First-principles data

1. ZrCl₂I₂ (No. 13), S atom occupying a Cl lattice site (SCl), 1-in-12 replacement: MACE-MPA-0+D3(BJ) (machine-learned potential) substitution energy 1.4 eV
2. V-Ga-Al compound VGa₂Al₈ (No. 2), Tl atom occupying a Ga lattice site (Tl_Ga), 1-in-6 replacement: DFT-r2SCAN substitution energy 1.4 eV
3. Zn₇Se₅Te₂ (No. 160), P atom occupying a Se lattice site (PSe) (site 2 of 5), 1-in-15 replacement: r²SCAN+D3(BJ)-ATM substitution energy 1.7 eV
4. tetragonal Cu₃AsS₄, P atom occupying an As lattice site (PAs), 1-in-4 replacement: DFT-r2SCAN substitution energy -0.6 eV
5. Mg-Hf-Au compound Mg₃HfAu₄ (No. 123), Cd atom occupying a Mg lattice site (CdMg) (site 1 of 2), 1-in-12 replacement: optB88-vdW (remark: doubtful: it includes the strain energy of another functional's geometry) substitution energy 0.9 eV
6. magnesium mercury sulfide (Mg₃HgS₄) (No. 65), N atom occupying a S lattice site (NS) (next to 2 Hg and 4 Mg), 1-in-16 replacement: SevenNet-0+D3(BJ) (machine-learned potential) substitution energy 2.6 eV
7. NbW3S7Se (Cm), Cl substituting for S (site 4 of 7), 1 in 14: HSE06+D3(BJ) (remark: doubtful: it includes the strain energy of another functional's geometry) substitution energy -0.2 eV
8. Pb₅S₂Te₃ (No. 12), As atom occupying a Te lattice site (AsTe) (site 1 of 2), 1-in-9 replacement: r²SCAN+SOC (remark: doubtful: it includes the strain energy of another functional's geometry) substitution energy 1.3 eV
9. SrV3O7 (Pmmn), Nb substituting for V (9-fold site), 1 in 12: DFT-PBEsol (remark: doubtful: the cell's symmetry or starting geometry may have kept it from a lower structure) substitution energy 0.1 eV
10. V-Ag-Ga compound VAgGa (No. 129), Ta atom occupying a vanadium lattice site (Ta_V), 1-in-8 replacement: optPBE-vdW substitution energy 0.4 eV
11. lead cadmium selenide (PbCdSe₂) (No. 12), In atom occupying a Pb lattice site (InPb) (site 1 of 2), 1-in-12 replacement: rev-vdW-DF2 (remark: doubtful: it includes the strain energy of another functional's geometry) substitution energy 0.4 eV
12. Mg-Sc-Ga compound MgScGa (No. 157), Sn atom occupying a Ga lattice site (SnGa) (next to 6 Mg and 3 Sc), 1-in-9 replacement: DFT-r2SCAN substitution energy 0.4 eV
13. Ba3Fe2SnO9 (P4/mmm), Cr substituting for Fe, 1 in 4: DFT-r2SCAN (remark: doubtful: the run may have ended in a false, metastable or unconverged electronic or spin state) substitution energy -1.9 eV
14. Ru-Co-Cu-Al compound RuCo₂CuAl₄ (No. 123), Ni atom occupying a Co lattice site (NiCo) (site 1 of 2), 1-in-8 replacement: DFT-PBEsol substitution energy -0.2 eV
15. tetragonal tungsten(VI) oxide (No. 130), Co atom occupying a W lattice site (CoW), 1-in-8 replacement: DFT-PBEsol substitution energy 9.0 eV
16. α-vanadium(V) oxide (No. 59), Li atom occupying a vanadium lattice site (Li_V), 1-in-8 replacement: DFT-HSE06 substitution energy 6.3 eV